First-principles data

compound & symmetry & case & theory & remark & result \\
\hline
triclinic Cu$_{4}$Zn$_{2}$Si$_{2}$Se$_{5}$S$_{3}$ & P1 & - & DFT (PBEsol) & - & bulk elastic modulus 79 GPa \\
Ir4PdAuZn6 & I4/mmm & -1% uniaxial strain along [001] & HSE06 hybrid DFT & - & electronic DOS in a window of about ±0.4 eV centered on the Fermi energy 0.278 states/eV per atom; elastic strain energy 0.681 meV atom⁻¹; tension-positive uniaxial stress -1.675 GPa \\
tetragonal CdAl$_{2}$S$_{4}$ & I-4 & on the lattice of CdAl2Se4 & HSE06+BSE & - & 589 nm refractive index with excitonic contributions included 2.398 \\
orthorhombic LaRuC$_{2}$ & Amm2 & - & DFT (PBEsol) & - & electronic DOS in a window of about ±0.2 eV centered on the Fermi energy 0.449 states/eV per atom; ⟨v$_{F}$⟩ 3.644 10⁵ m/s; free-carrier plasma energy averaged over all directions 3.578 eV; direction-averaged ρλ 16.67 10⁻¹⁶ Ω m² \\
hexagonal SrPt$_{2}$Al$_{9}$ & P6/mmm & - & DFT (PBEsol) & - & atomic volume 19.1 Å3/atom \\
cubic HfRuAl$_{2}$ & F-43m & - & vdW-DF-cx & - & atomic volume 15.7 Å3/atom \\
VAu3Cu2 & P4/mmm & - & HSE06 hybrid DFT & not the ground state; doubtful & E$_{f}$ -0.01 eV per atom \\
Pd5GeP & P4/mmm & - & r2SCAN meta-GGA & - & atomic volume 14.9 Å3/atom \\
monoclinic TaNbSi$_{3}$As & Cm & - & DFT (PBEsol) & - & electronic DOS in a window of about ±0.2 eV centered on the Fermi energy 0.582 states/eV per atom \\
MgY3N & Pmmm & - & HSE12s & - & electronic DOS in a window of about ±0.2 eV centered on the Fermi energy 0.609 states/eV per atom \\
tetragonal BaTa$_{2}$O$_{6}$ & P4/mmm & - & r2SCAN meta-GGA & - & lowest ω$_{opt}$(Γ) (< 0 if imaginary) 41.18 cm^-1; average ε$_{∞}$ 4.912; mean phonon thermal conductivity κ$_{ph}$ at a temperature of 300 K 6.296 W/m-K; lattice thermal conductivity perpendicular to the c axis at room temperature 7.854 W/m-K; isotropic average of the lattice thermal conductivity tensor at room temperature in the absence of isotopic disorder 6.304 W/m-K; direction-averaged n(0) 2.216 \\
RbCs2P & Fm-3m & - & MACE-MPA-0+D3(BJ) (machine-learned potential) & - & lowest ω$_{opt}$(Γ) (< 0 if imaginary) 72.91 cm^-1 \\
tetragonal Cd$_{3}$SnTe$_{4}$ & I-42m & - & PET-OMat-S (machine-learned potential) & - & lowest ω$_{opt}$(Γ) (< 0 if imaginary) 38.32 cm^-1 \\
trigonal PbCd$_{3}$S$_{2}$Te$_{2}$ & P3m1 & - & SCAN & - & harmonic mean of the directional hole effective masses 0.336 m0 \\
monoclinic Pd$_{4}$AuIn & C2/m & at 3 GPa & HSE06 hybrid DFT & - & atomic volume 15.8 Å3/atom \\
trigonal In$_{2}$GaTe$_{3}$ & P-3m1 & +2% biaxial strain in the (0001) plane & MN12-SX & - & electronic DOS in a window of about ±0.2 eV centered on the Fermi energy 0.456 states/eV per atom \\